Computed values

rev-vdW-DF2 predicts that splitting of surface-bound Rh(C₂H₄)(acac) into Rh(C₂H₄)* and acac* at Rh(111) (acac: acetylacetonate) has a TS Rh···O distance (bond cleavage) of 3.04 angstrom, an abs(ν_imag) at the TS, rigid slab of 74 cm^-1, a net Bader charge of the adsorbate at the transition state of -0.62 e and a ZPE correction to the forward barrier of -0.01 eV.